{"formula": "tin(II) hydrogen phosphate", "sg": "P2₁/c", "xc": "r2SCAN+rVV10", "calculated VBM–CBM gap [eV]": 3.71}